## monoclinic BaAs3 (space group No. 14), (010) facet, 7.8 Å thick film
HSE results
electron affinity: 3.87 eV

## rhombohedral In5N2PAs2 (space group No. 160), (11-20) facet, 5.9 Å thick film
r²SCAN results
electron affinity: 4.49 eV

## triclinic LaSeO3F (space group No. 2), (100) facet, 9.2 Å thick film
HSEsol results
electron affinity: 2.09 eV

## monoclinic InBiTe3 (space group No. 11), 2D sheet, 2-layer slab
rVV10 results
electron affinity: 4.95 eV